Task: estimate the r²SCAN+rVV10 result for a single H2O molecule on freestanding graphene with a pore formed by removing one six-carbon ring and capping each of the 6 edge atoms with one H (remark: r2SCAN+rVV10 missed its lab check on the few such cases measured).
Answer: transition-state energy ETS for crossing the membrane, relative to the free gas 0.94 eV, physisorption binding energy Eb (negative for a bound state) -0.360 eV and permeation barrier height E(TS) − E(physisorbed) 1.30 eV

Q: What does HSE06-D3(BJ) on r²SCAN+rVV10 geometries give for one H2 molecule on free-standing monolayer h-BN with a single B vacancy (remark: r2SCAN+rVV10 missed its lab check on the few such cases measured; one such state, which may not be the lowest)?
A: The energy relative to the free gas (dissociated and chemisorbed) is -5.63 eV.